Within r2SCAN molecular dynamics, the recoil ejection of Cl from the surface of initially adsorbate-free Cu(111) slab with Cl added at an areal density of 1.5 nm⁻² (outward normal impulse on an outermost chlorine atom bound to the surface via 3 copper neighbors, recoil energy 3.672 eV, one trajectory in a 0.66 nm² simulation cell at 0 K) is found to have a height gained by the chlorine atom after 13.45 fs of 0.58 Å, a height gained by the chlorine atom after 25.25 fs of 1.02 Å, a height gained by the chlorine atom after 42.32 fs of 1.55 Å, a height gained by the chlorine atom after 64.02 fs of 2.08 Å and a height gained by the chlorine atom after 85.92 fs of 2.51 Å. The etch step (*Si)2GeF2 + HF(g) + H2O(g) → (*Si)GeF3 + *SiH + H2O(g) (HF breaking the Ge-Si back bond, with H2O as the proton's relay; once the site has reacted with 1 HF) on Si₀.₅Ge₀.₅(100)-(2×1) with one H per dimer atom (initial bond lengths at one Ge site: Ge–F 1.74 and 1.76 Å, Ge–Si 2.39 and 2.39 Å, cell area 1.22 nm²) was studied in r2SCAN+rVV10 (remark: not checked against measurements; a better way to the gas may need less; one random arrangement of the alloy), where its desorption energy of the gaseous reaction product equals 0.42 eV. Within r2SCAN with HSE06 band edges, N at an interstitial site in monoclinic hafnium(IV) oxide (remark: a lower state may be missing; the host's gap may be too narrow) is found to have a charge-state transition level (3+/2+) referenced to the VBM of 0.81 eV, a charge-state transition level (3+/2+) under the CBM of 4.88 eV, a charge-state transition level (2+/+) referenced to the VBM of 1.81 eV and a charge-state transition level (2+/+) under the CBM of 3.88 eV. A Ga atom (bonded to 5 O; 3.42 Å from the defect) at an O vacancy holding two H (charge +2; as one H on metal and a hydroxyl; the missing O was bonded to 3 Ga; nearest metals Ga at 2.0 Å, Ga at 2.2 Å, Ga at 2.6 Å, Ga at 3.2 Å and Ga at 3.4 Å) in amorphous oxide of In and Ga in the atomic ratio 1:5 was studied in r²SCAN (remark: not checked against measurements; a learned potential made the glass; without the cell's charged background, about 0.2 eV higher per unit of positive charge; with the core hole its sign may differ), where its initial-state Ga 1s core-level binding energy shift relative to the Ga average in the defect-free film equals 0.02 eV and its initial-state gallium 1s core-electron binding energy minus that of the same atom without the defect equals 0.05 eV. A surface Al atom (bonded to 6 Ni and 4 Al, and to Br of the adsorbate; 0.1 Å above the adsorbate-free surface's top heavy atom; one of 4 alike) beside intact adsorbed TiBr4 on clean (110) surface of NiAl (coverage 1.08 × 10¹⁴ cm⁻²) was studied in r2SCAN on r2SCAN+rVV10 geometries, where its Bader charge on Al in the ground state equals 1.69 e and its Q_Bader of Al (final state, incl. core-hole charge) equals 0.16 e. a Si dangling bond backed by two C and one N near the nitrided SiO2/4H-SiC(11-20) interface (0.6 Å into the 4H-SiC from interface 2, total charge 0, reaction: Si-H + H′2 → Si-H′ + HH′) was studied in HISS + transition-state theory with a kT/h prefactor (remark: one path at one site in one model; the same calculation in HSE06 missed its lab check), where its base-10 logarithm of the zero-point-corrected forward rate in s⁻¹ at 125 °C equals -15.7, its base-10 logarithm of the zero-point-corrected forward rate in s⁻¹ at 400 °C equals -3.8, its zero-point-corrected log10 of the reverse reaction rate in s⁻¹ at 125 °C equals -22.8 and its zero-point-corrected log10 of the reverse reaction rate in s⁻¹ at 400 °C equals -8.0. rock-salt YBi [Fm-3m] (r2SCAN structure) was studied in r2SCAN + spin-orbit coupling + Boltzmann transport with a constant relaxation time (remark: the same calculation in r2SCAN missed its lab check on Hall coefficients for a constant mean free path; without dispersion, so weakly bound layers or chains may lie too far apart; the mean Hall coefficient's sign depends on the scattering that is assumed), where its weak-field ordinary Hall coefficient at 295 K equals 4.36 ×10⁻¹⁰ m³/C. A Cl atom (bonded to Zr, and to 2 Ru of the surface; one of 2 alike) of intact adsorbed ZrCl4 on adsorbate-free Ru (0001) facet (coverage 0.99 × 10¹⁴ cm⁻²) was studied in RPBE ΔSCF on r2SCAN+rVV10 geometries (remark: not checked against measurements), where its Cl 2p3/2 core-level shift (CLS) from Cl bound to Zr in gas-phase ZrCl₄ after conversion to the vacuum scale by adding the adsorbate-free surface's work function equals -1.99 eV. the thermal ALD cycle Co(CH₂CHCH₂)(CO)₃ → purge → SiH₃CH₃ → purge for CoSi on the Co/Si-terminated (100) surface of CoSi (doses: 10 Pa for 2 s then 100 Pa for 10 s, with 5 s purges) was studied in a mean-field microkinetic model on RPBE//rev-vdW-DF2 (worse than guessing on published processes) (remark: this model missed its lab check; growth from the precursor alone may be false; the model has no sink for the precursor's carbon, so any that stays limits growth; no growth of CoSi, with solid C favoured; that may be false, as this functional puts deposition too far uphill), where its net Co GPC at 200 °C equals 0.071 atoms/nm² and its net Si GPC at 200 °C equals 0.14 atoms/nm². Within rev-vdW-DF2, C/Mo(110) (carbon coverage of 1.8 nm⁻², most stable position) is found to have a h_C above the clean-surface top atomic plane of 1.13 Å, a r(C–nearest Mo) of 1.98 Å and a q_Bader(C) of -1.08 e. Within rev-vdW-DF2, a bilayer of MoSSe (S-Mo-Se from the bottom) in AbA BcB stacking (atomic planes listed from the bottom, A/B/C for anions and a/b/c for cations) (remark: not checked against measurements; sensitive to the choice of valence shells) is found to have a perpendicular distance between facing atomic planes of neighbouring layers of 3.060 Å. the C40 TaSi2(0001) / 4 atomic planes of hcp Ru(0001) / C40 TaSi2(0001) junction (listed bottom to top, 1:3:1 surface-cell match, strain ≤ 1.3%, close-packed rows parallel) was studied in PBEsol + Landauer transport (remark: the same calculation in r2SCAN missed its lab check on sharp joins of pure metals; an idealized interface; a lower structure may exist), where its areal resistance equals 4.54 fΩ m², its average electron reflection coefficient equals 60.9 % and its Landauer conductance per unit cross-sectional area equals 0.1342 ×10¹⁵ S/m². H2O adsorbed on dried amorphous SiO2, with strained, exposed Si and 1.4 free OH per nm² (coverage 0.69 per nm², intact) was studied in r2SCAN+rVV10 (remark: one small patch, and a learned potential made the glass; the surface is metastable, as it has a lower form; at best metastable, as a reacted form is lower in r2SCAN+rVV10), where its Bader net charge on the adsorbed molecule or its fragments equals 0.00 e and its vacuum level shift upon adsorption equals -0.44 eV. An O atom (bonded to 1 In and 2 Ga; to 1 In and 3 Ga without the defect; 2.71 Å from the defect) at an O vacancy holding one H (charge +1; as H on metal; the missing O was bonded to 1 In and 2 Ga; nearest metals Ga at 1.7 Å, In at 2.2 Å, Ga at 2.8 Å, In at 3.4 Å and Ga at 3.6 Å) in amorphous oxide of In and Ga in the atomic ratio 1:1 was studied in r²SCAN (remark: not checked against measurements; a learned potential made the glass; includes a lasting rearrangement of the glass; without the cell's charged background, about 0.2 eV higher per unit of positive charge; with the core hole its sign may differ), where its initial-state O 1s core-level binding energy shift relative to the O average in the defect-free film equals 0.44 eV and its initial-state oxygen 1s core-electron binding energy minus that of the same atom without the defect equals 0.16 eV. Within PBE0-D3(BJ), the gas-phase reaction Mo(MeCp)(CO)2(NO) → Mo(MeCp)(CO)2 + NO (remark: not checked against measurements; a ground state's spin is unsure) is found to have a DH_298 (bond dissociation enthalpy) of 338.0 kJ mol⁻¹ and a reaction entropy at 298 K and 1 bar of 173 J/(mol K). Within r2SCAN+rVV10, Ag at the coherent Cu(111)–2 ML h-BN interface (0.66 nm² of interface per solute atom, surface cell ratio 1:1, relative rotation 0°, residual BN strain 0.7% / 0.7%) (remark: the same calculation in r2SCAN missed its lab check; an idealized interface, with no sites tried inside the BN; includes a transfer of charge that parted faces wouldn't have) is found to have a ΔW_sep per solute atom (Rice-Wang), solute on the BN fracture surface, negative for embrittlement of 2.80 eV and a ΔW_sep/A, solute on the BN fracture surface of 0.68 J m-2. Within r2SCAN-D4/SMD//B3LYP-D4 with no outer waters, the aqueous conversion of [Cu(C3H4N2)(OH)(H2O)3]⁺ (square pyramidal, doublet, ligand bound by 1 ring N, protonated at ring N) to [Cu(C3H4N2)(OH)(H2O)2]⁺ (square planar, doublet, ligand bound by 1 ring N, protonated at ring N) (balanced by liquid water; ligand, in any protonation state: pyrazole) (remark: not checked against measurements) is found to have a standard free energy change ΔG° at 25 °C of 6.3 kJ mol⁻¹. gaseous BCl3(AsH3)⁺ (doublet, in loosely held pieces, cation of: (arsine)trichloroboron) was studied in ωB97X-D3(BJ) (remark: DFT may falsely share the charge between the ion's pieces), where its shortest d(B–Cl) equals 1.700 Å and its interatomic distance d(B-As) equals 3.514 Å. A Si atom (bonded to 3 O at 1.62 to 1.69 Å and 1 N at 1.74 Å; 2.3 Å into the amorphous SiO2 from the electrode's outer plane) in a stack of amorphous SiO₂ capacitor with TiN(001) electrodes and 1.7 excess O atoms per nm² was studied in LAK ΔSCF on r2SCAN geometries (remark: atoms' shifts narrowly missed their lab check; one small model of the interface; the shift's zero is unsure by a few tenths of an eV; the frozen core made Si's shifts 12% too large in test molecules), where its Si 2p CLS vs. mean BE in a-SiO₂ at 3–5.5 Å from the metal equals -0.80 eV. Within r2SCAN+rVV10//rev-vdW-DF2, SiCl/IrSi(011), Si-terminated (axes b < a < c) (1.57 nm² surface supercell) (remark: not checked against measurements) is found to have an adsorbate formation energy, averaged over all adsorbates at 7.6/nm², with respect to SiH₄(g), HCl(g) and H₂(g) of -1.80 eV and an adsorbate formation energy, averaged over all adsorbates at 10.2/nm², with respect to SiH₄(g), HCl(g) and H₂(g) of -1.49 eV. Within rev-vdW-DF2//r2SCAN+rVV10, the reaction CH3(g) + H* → CH4(g) (abstraction by a radical) at a surface Si atom on H-covered 3C-SiC(001)-2×1 (surface cell area 1.52 nm²) (remark: not checked against measurements) is found to have an adsorption energy before reaction, E(adsorbed) − E(separated) of -0.15 eV, an energy change on going from the separated reactants to the separated products of -1.09 eV, an E_rxn with the gaseous product still adsorbed, relative to the separated reactants of -1.19 eV and an energy cost of desorbing the gaseous product from the surface of 0.10 eV. rs-AlN doped with 2.08 cation% Mg and 2.08 anion% O (zero pressure, one Al₄₇MgN₄₇O SQS) was studied in r2SCAN+rVV10, where its Q_Bader(Al), mean equals 2.55 e, its Q_Bader(Mg), mean equals 1.72 e, its Q_Bader(N), mean equals -2.54 e and its Q_Bader(O), mean equals -1.80 e. Within BEEF-vdW on rescaled rev-vdW-DF2 geometries, a single Ti-for-Nb substitution 1.2 Å under the terminating Si plane of NbSi₂(101̄2) (remark: the same calculation in rev-vdW-DF2 missed its lab check on pure metals) is found to have a substitutional formation energy E_form (Ti supplied by solid titanium, Nb removed to solid niobium) of -0.08 eV and an E_seg (vs. equivalent site 4.1 Å deep, negative when this site is preferred) of -0.18 eV. Within LAK on r2SCAN geometries, a Zn atom (bonded to 4 O at 1.92 to 2.27 Å) in amorphous InGaZnO_x (In/Ga/Zn molar ratio 1/3/6) (quenched structure 1, no defects) (remark: such values missed their lab check; a learned potential made the glass) is found to have a C_Q (e²qQ/h) of ⁶⁷Zn of 34.5 MHz.